Simulation summary

We ran r²SCAN on TiAs$_{2}$O$_{7}$ (#15) and found that its isochoric specific heat at 298 K is 0.567 J/(g K).

When trirutile-type Li$_{2}$GeF$_{6}$ is calculated with r²SCAN, the isochoric specific heat at 298 K is 0.884 J/(g K).

We ran r2SCAN+rVV10 on K2TlBr3 (Immm) and found that its isochoric specific heat at 298 K is 0.282 J/(g K).

We ran r2SCAN+rVV10 on C$_{2}$H$_{6}$KN$_{4}$O$_{4}$P (#43) and found that its isochoric specific heat at 298 K is 0.944 J/(g K).

When SrLaAgTe2Se (Cmcm) is calculated with r2SCAN+rVV10, the isochoric specific heat at 298 K is 0.219 J/(g K).

We ran r²SCAN on Ba2Zn(BO3)2 (R-3m) and found that its isochoric specific heat at 298 K is 0.422 J/(g K).

When CaBiO$_{2}$Cl (#11) is calculated with r²SCAN, the isochoric specific heat at 298 K is 0.339 J/(g K).

We ran r2SCAN+U on Cs$_{2}$CoSiO$_{4}$ (#36) and found that its isochoric specific heat at 298 K is 0.372 J/(g K).

We ran r2SCAN+rVV10 on Ba3CaSe4 (Cmmm) and found that its isochoric specific heat at 298 K is 0.253 J/(g K).

When Hg$_{2}$BeTe$_{3}$ (#36) is calculated with r2SCAN+rVV10, the isochoric specific heat at 298 K is 0.177 J/(g K).

We ran r²SCAN on Ba$_{4}$Mg(CN$_{2}$)$_{4}$F$_{2}$ (#14) and found that its isochoric specific heat at 298 K is 0.450 J/(g K).

When VWO$_{4}$ (#2) is calculated with r2SCAN+U, the isochoric specific heat at 298 K is 0.371 J/(g K).

When NbP$_{2}$S$_{6}$ (#1) is calculated with r2SCAN+rVV10, the isochoric specific heat at 298 K is 0.546 J/(g K).

When GeSiS$_{4}$ (#82) is calculated with r²SCAN, the isochoric specific heat at 298 K is 0.552 J/(g K).

When KLaSiSe$_{4}$ (#4) is calculated with r2SCAN+rVV10, the isochoric specific heat at 298 K is 0.312 J/(g K).

When MoSI (#216) is calculated with r²SCAN, the isochoric specific heat at 298 K is 0.262 J/(g K).